Computed values

At the linear response in r2SCAN level, RaThAuHgPb₂ in P3m1 shows a r2SCAN electron-phonon coupling strength of 0.33.